Formula & System & Functional & Remark & ¹⁷O C_Q [MHz] \\
\hline
amorphous In-Ga oxide (In:Ga = 1:2) & O atom (bonded to 1 In and 2 Ga; 1.86 Å from the defect) at interstitial H (charge -1; as a hydroxyl; nearest metals Ga at 2.4 Å, Ga at 2.5 Å, Ga at 2.7 Å, Ga at 2.8 Å and In at 3.2 Å) & LAK on r²SCAN geometries & such values missed their lab check; a learned potential made the glass; it may ionize in a larger cell; metals trap two of the electrons, and in HSE06 such forms are almost never as stable as charge +1 & -5.10 \\